DFT results

Crystal, Symmetry, Case, Theory, Remark, Result
InGaZnO4, P2/m, "N on O's site next to a vacancy of O, with its cations ordered, in its lowest form at each charge", HSE, its two charges lie on unlike sites or axes; a charge isn't stable at this strain; not checked against measurements, "Fermi level above E_V at which the stable charge state changes between +1 and -1, with +2% biaxial strain in the (001) plane 2.989 eV"
alpha-quartz SiO2, P3_221, "O-O pair (O_i–O_i), lowest-energy configuration for each charge state", HSE, the supercell may bias an open shell's anisotropy; depends on the cell's size; it may have changed its form; not checked against measurements, "Fermi level above E_V at which the stable charge state changes between 0 and -1, with +2% biaxial strain in the (001) plane 4.176 eV"